First-principles data

Crystal; Space group; System; Method; Remark; Pt–Pt distance for the most elongated Pt–Pt neighbor pair under 7% shear strain [angstrom]; Pt–Pt distance for the most elongated Pt–Pt neighbor pair under 10.5% shear strain [angstrom]; Pt–Pt distance for the most elongated Pt–Pt neighbor pair under 11.4% shear strain [angstrom]; Pt–Pt distance for the most elongated Pt–Pt neighbor pair under 12.2% shear strain [angstrom]; Pt–Pt distance for the most elongated Pt–Pt neighbor pair under 14% shear strain [angstrom]; Pt–Pt distance for the most elongated Pt–Pt neighbor pair under 15.8% shear strain [angstrom]
platinum; Fm-3m; (001)[110] shear loading, all other σ_ij = 0; r²SCAN; "a lower, probably false magnetic state was set aside; past the first instability in r2SCAN"; 2.872; 2.923; 2.936; 2.949; 2.976; 3.003